Within PBEsol on HSE06 geometries, Fe on Ga's site with added H (charge +1; spin moment 5 μB; 1.6 Å into the amorphous InGaZnO4 from the interface; nearest its centre are Zn at 1.5 Å, O at 1.6 Å and O at 2.0 Å) in a stack of amorphous Al2O3 on amorphous InGaZnO4 (remark: atoms' shifts narrowly missed their lab check; one small model of the interface) is found to have a defect-induced Zn 2p BE shift in the initial-state approximation (one atom, 1.5 Å from the defect center) of 0.49 eV, a defect-induced O 1s BE shift in the initial-state approximation (one atom, 1.6 Å from the defect center) of 1.64 eV, a defect-induced O 1s BE shift in the initial-state approximation (one atom, 2.0 Å from the defect center) of 0.44 eV, a defect-induced O 1s BE shift in the initial-state approximation (one atom, 2.1 Å from the defect center) of 0.67 eV, a defect-induced O 1s BE shift in the initial-state approximation (one atom, 2.2 Å from the defect center) of 0.33 eV and a defect-induced O 1s BE shift in the initial-state approximation (one atom, 2.7 Å from the defect center) of 0.48 eV.
Within PBEsol on HSE06 geometries, an O vacancy (charge +2; 2.2 Å into the amorphous InGaZnO4 from the interface; nearest its centre are Zn at 2.0 Å, Ga at 2.0 Å and O at 2.1 Å) in a stack of non-crystalline SiO2 layer over a non-crystalline InGaZnO4 underlayer (remark: atoms' shifts narrowly missed their lab check; one small model of the interface; includes a wider rearrangement of the stack; an unsure alignment; the defect has rebonded away from its first site) is found to have a defect-induced Zn 2p BE shift in the initial-state approximation (one atom, 2.0 Å from the defect center) of 0.14 eV, a defect-induced Ga 2p BE shift in the initial-state approximation (one atom, 2.0 Å from the defect center) of 0.30 eV, a defect-induced O 1s BE shift in the initial-state approximation (one atom, 2.1 Å from the defect center) of 0.48 eV, a defect-induced Zn 2p BE shift in the initial-state approximation (one atom, 2.3 Å from the defect center) of 0.31 eV, a defect-induced O 1s core-level binding energy shift (initial-state approximation, single atom at 2.4 Å from the defect centre, lower-valued of 2 groups there) of 0.18 eV and a defect-induced initial-state O 1s binding-energy shift for one atom 2.4 Å from the defect center (higher-valued of 2 site types at that distance) of 0.63 eV.